r²SCAN gives an O atom (bonded to 2 In and 2 Zn; 3.80 Å from the defect) at an O vacancy (charge 0; the missing O was bonded to 2 In, 1 Ga and 1 Zn; nearest metals In at 1.7 Å, Ga at 1.8 Å, Zn at 2.2 Å, In at 2.4 Å and In at 3.4 Å) in amorphous 3:2:1 indium-gallium-zinc oxide (remark: not checked against measurements; a learned potential made the glass; with the core hole its sign may differ) an initial-state contribution to the O 1s binding energy shift from the average over O atoms in the defect-free film of 0.07 eV and an O 1s binding energy shift in the initial-state approximation, relative to the same atom without the defect of 0.02 eV.

r²SCAN predicts that an O atom (bonded to 3 In and 1 Ga; to 2 In and 1 Ga without the defect; 3.52 Å from the defect) at interstitial H (charge -1; as a hydroxyl; nearest metals Zn at 2.6 Å, Zn at 2.6 Å, In at 2.6 Å, In at 2.6 Å and Ga at 2.7 Å) in amorphous 5:1:3 indium-gallium-zinc oxide (remark: not checked against measurements; a learned potential made the glass; metals trap two of the electrons, and in HSE06 such forms are almost never as stable as charge +1; includes a lasting rearrangement of the glass; without the cell's charged background, about 0.2 eV higher per unit of positive charge; with the core hole its sign may differ) has an initial-state contribution to the O 1s binding energy shift from the average over O atoms in the defect-free film of 0.14 eV and an O 1s binding energy shift in the initial-state approximation, relative to the same atom without the defect of -0.01 eV.

r²SCAN predicts that an O atom (bonded to 1 In and 2 Ga; 2.43 Å from the defect) at an O vacancy holding two H (charge +2; as one H on metal and a hydroxyl; the missing O was bonded to 1 In and 2 Ga; nearest metals Ga at 1.9 Å, In at 2.2 Å, Ga at 2.5 Å, Ga at 2.8 Å and Ga at 3.6 Å) in non-crystalline In-Ga oxide of metal composition In:Ga = 1:2 (remark: not checked against measurements; a learned potential made the glass; without the cell's charged background, about 0.2 eV higher per unit of positive charge; with the core hole its sign may differ) has an initial-state contribution to the O 1s binding energy shift from the average over O atoms in the defect-free film of -0.63 eV and an O 1s binding energy shift in the initial-state approximation, relative to the same atom without the defect of -0.14 eV.

r²SCAN predicts that an O atom (bonded to 3 Ga and 1 Zn; to 2 Ga and 1 Zn without the defect; 1.76 Å from the defect) at an O vacancy holding one H (charge -1; as H on metal; the missing O was bonded to 3 Ga; nearest metals Ga at 1.5 Å, Ga at 2.0 Å, Zn at 2.7 Å, Ga at 2.8 Å and Zn at 3.4 Å) in amorphous Ga-Zn oxide (Ga:Zn = 2:1) (remark: not checked against measurements; a learned potential made the glass; metals trap two of the electrons; without the cell's charged background, about 0.2 eV higher per unit of positive charge; with the core hole its sign may differ) has an initial-state contribution to the O 1s binding energy shift from the average over O atoms in the defect-free film of -0.14 eV and an O 1s binding energy shift in the initial-state approximation, relative to the same atom without the defect of -0.15 eV.

r²SCAN predicts that an O atom (neighbours Ga at 1.94 Å (which has 3 O), Zn at 1.99 Å (4 O), Zn at 2.04 Å (4 O), Zn at 2.05 Å (4 O); 3.47 Å from the defect) at an O vacancy holding one H (charge -1; as H on metal; the missing O was bonded to 1 Ga and 3 Zn; nearest metals Ga at 1.6 Å, Zn at 1.7 Å, Zn at 2.1 Å, Zn at 2.2 Å and Zn at 3.0 Å) in non-crystalline Ga-Zn oxide of metal composition Ga:Zn = 1:5 (remark: not checked against measurements; a learned potential made the glass; it may ionize in a larger cell; metals trap two of the electrons, and in HSE06 such forms are almost never as stable as charge +1; without the cell's charged background, about 0.2 eV higher per unit of positive charge; with the core hole its sign may differ) has an initial-state contribution to the O 1s binding energy shift from the average over O atoms in the defect-free film of 0.05 eV and an O 1s binding energy shift in the initial-state approximation, relative to the same atom without the defect of -0.55 eV.

r²SCAN gives an O atom (bonded to 2 Ga and 1 Zn; 3.15 Å from the defect) at an O vacancy holding two H (charge 0; as two H on metals; the missing O was bonded to 2 In and 1 Ga; nearest metals Ga at 1.8 Å, In at 2.1 Å, In at 2.5 Å, Ga at 3.0 Å and Zn at 3.0 Å) in amorphous 2:3:1 indium-gallium-zinc oxide (remark: not checked against measurements; a learned potential made the glass; with the core hole its sign may differ) an initial-state contribution to the O 1s binding energy shift from the average over O atoms in the defect-free film of 0.19 eV and an O 1s binding energy shift in the initial-state approximation, relative to the same atom without the defect of 0.16 eV.

r²SCAN gives an O atom (bonded to 1 Ga and 2 Zn; 2.73 Å from the defect) at interstitial H (charge -1; as H on metal; nearest metals Ga at 1.6 Å, Zn at 2.0 Å, Ga at 3.1 Å, Zn at 3.1 Å and Zn at 3.2 Å) in non-crystalline Ga-Zn oxide of metal composition Ga:Zn = 5:1 (remark: not checked against measurements; a learned potential made the glass; usually not the lowest form at this charge; includes a lasting rearrangement of the glass; without the cell's charged background, about 0.2 eV higher per unit of positive charge; with the core hole its sign may differ) an initial-state contribution to the O 1s binding energy shift from the average over O atoms in the defect-free film of -0.35 eV and an O 1s binding energy shift in the initial-state approximation, relative to the same atom without the defect of 0.04 eV.

r²SCAN gives an O atom (bonded to 3 Ga; 2.39 Å from the defect) at interstitial H (charge -1; as H on metal; nearest metals Ga at 1.7 Å, Ga at 1.9 Å, Ga at 2.8 Å, Ga at 3.2 Å and Ga at 3.3 Å) in amorphous Ga2O3 (a-Ga2O3) (remark: not checked against measurements; a learned potential made the glass; usually not the lowest form at this charge; without the cell's charged background, about 0.2 eV higher per unit of positive charge; with the core hole its sign may differ) an initial-state contribution to the O 1s binding energy shift from the average over O atoms in the defect-free film of -0.38 eV and an O 1s binding energy shift in the initial-state approximation, relative to the same atom without the defect of -0.75 eV.

r²SCAN predicts that an O atom (bonded to 2 In and 1 Ga; 3.85 Å from the defect) at two interstitial H from a split H2 (charge 0; as one H on metal and a hydroxyl; the metals nearest to either H are Zn at 1.9 Å, In at 1.9 Å, Ga at 2.4 Å, In at 2.5 Å and Zn at 3.2 Å) in low-density a-InGaZnO4 model with ρ = 4.75 g·cm⁻³ (remark: not checked against measurements; a learned potential made the glass; with the core hole its sign may differ) has an initial-state contribution to the O 1s binding energy shift from the average over O atoms in the defect-free film of 0.14 eV and an O 1s binding energy shift in the initial-state approximation, relative to the same atom without the defect of 0.28 eV.

r²SCAN gives an O atom (bonded to 1 In, 1 Ga and 2 Zn; to 1 In, 1 Ga and 1 Zn without the defect; 3.22 Å from the defect) at an O vacancy holding one H (charge -1; as H on metal; the missing O was bonded to 1 In, 1 Ga and 2 Zn; nearest metals Zn at 1.5 Å, Ga at 1.7 Å, Zn at 2.0 Å, In at 2.6 Å and Ga at 3.5 Å) in amorphous 1:3:6 indium-gallium-zinc oxide (remark: not checked against measurements; a learned potential made the glass; metals trap two of the electrons, and in HSE06 such forms are almost never as stable as charge +1; without the cell's charged background, about 0.2 eV higher per unit of positive charge; with the core hole its sign may differ) an initial-state contribution to the O 1s binding energy shift from the average over O atoms in the defect-free film of -0.15 eV and an O 1s binding energy shift in the initial-state approximation, relative to the same atom without the defect of -0.14 eV.

r²SCAN gives an O atom (bonded to 3 In and 1 Ga; 3.07 Å from the defect) at interstitial H (charge -1; as H on metal; nearest metals Ga at 1.8 Å, In at 1.9 Å, Ga at 2.5 Å, Ga at 2.9 Å and Ga at 3.1 Å) in non-crystalline In-Ga oxide of metal composition In:Ga = 2:1 (remark: not checked against measurements; a learned potential made the glass; usually not the lowest form at this charge; without the cell's charged background, about 0.2 eV higher per unit of positive charge; with the core hole its sign may differ) an initial-state contribution to the O 1s binding energy shift from the average over O atoms in the defect-free film of 0.37 eV and an O 1s binding energy shift in the initial-state approximation, relative to the same atom without the defect of 0.13 eV.

r²SCAN predicts that an O atom (bonded to 4 Zn; 2.84 Å from the defect) at an O vacancy (charge +2; the missing O was bonded to 2 Ga and 2 Zn; nearest metals Zn at 2.1 Å, Ga at 2.5 Å, Ga at 2.6 Å, Ga at 2.6 Å and Zn at 2.7 Å) in non-crystalline Ga-Zn oxide of metal composition Ga:Zn = 1:2 (remark: not checked against measurements; a learned potential made the glass; without the cell's charged background, about 0.2 eV higher per unit of positive charge; with the core hole its sign may differ) has an initial-state contribution to the O 1s binding energy shift from the average over O atoms in the defect-free film of -0.06 eV and an O 1s binding energy shift in the initial-state approximation, relative to the same atom without the defect of -0.19 eV.

r²SCAN predicts that an O atom (bonded to 3 In; 2.13 Å from the defect) at an O vacancy holding one H (charge -1; as H on metal; the missing O was bonded to 4 In; nearest metals In at 2.0 Å, In at 2.2 Å, In at 2.3 Å, In at 2.6 Å and Zn at 3.5 Å) in amorphous In-Zn oxide (In:Zn = 2:1) (remark: not checked against measurements; a learned potential made the glass; it may ionize in a larger cell; metals trap two of the electrons, and in HSE06 such forms are almost never as stable as charge +1; without the cell's charged background, about 0.2 eV higher per unit of positive charge; with the core hole its sign may differ) has an initial-state contribution to the O 1s binding energy shift from the average over O atoms in the defect-free film of -0.32 eV and an O 1s binding energy shift in the initial-state approximation, relative to the same atom without the defect of -0.49 eV.

r²SCAN gives an O atom (bonded to 2 Ga and 1 Zn; 3.18 Å from the defect) at an O vacancy holding two H (charge +2; as one H on metal and a hydroxyl; the missing O was bonded to 2 Ga and 1 Zn; nearest metals Ga at 1.8 Å, Zn at 2.2 Å, Ga at 2.9 Å, Zn at 3.1 Å and Ga at 3.2 Å) in non-crystalline Ga-Zn oxide of metal composition Ga:Zn = 1:1 (remark: not checked against measurements; a learned potential made the glass; without the cell's charged background, about 0.2 eV higher per unit of positive charge; with the core hole its sign may differ) an initial-state contribution to the O 1s binding energy shift from the average over O atoms in the defect-free film of 0.41 eV and an O 1s binding energy shift in the initial-state approximation, relative to the same atom without the defect of 0.25 eV.

r²SCAN gives an O atom (bonded to 4 Zn; to 5 Zn without the defect; 2.19 Å from the defect) at an O vacancy (charge +2; the missing O was bonded to 4 Zn; nearest metals Zn at 1.9 Å, Zn at 2.1 Å, Zn at 2.4 Å, Zn at 2.9 Å and Zn at 2.9 Å) in non-crystalline In-Zn oxide of metal composition In:Zn = 1:3 (remark: not checked against measurements; a learned potential made the glass; without the cell's charged background, about 0.2 eV higher per unit of positive charge; with the core hole its sign may differ) an initial-state contribution to the O 1s binding energy shift from the average over O atoms in the defect-free film of -0.01 eV and an O 1s binding energy shift in the initial-state approximation, relative to the same atom without the defect of 0.25 eV.

r²SCAN predicts that an O atom (bonded to 3 In and 1 Ga; 3.36 Å from the defect) at an O vacancy with one H 2.1 Å away (charge -1; as H on metal; the missing O was bonded to 1 In and 2 Ga; the metals nearest to the vacant site are Ga at 1.4 Å, In at 1.7 Å, Ga at 2.5 Å, Ga at 3.4 Å and Ga at 3.4 Å) in amorphous In-Ga oxide (In:Ga = 1:1) (remark: not checked against measurements; a learned potential made the glass; the structure isn't a minimum in HSE06; metals trap two of the electrons, and in HSE06 such forms are almost never as stable as charge +1; without the cell's charged background, about 0.2 eV higher per unit of positive charge; with the core hole its sign may differ) has an initial-state contribution to the O 1s binding energy shift from the average over O atoms in the defect-free film of -0.10 eV and an O 1s binding energy shift in the initial-state approximation, relative to the same atom without the defect of -0.36 eV.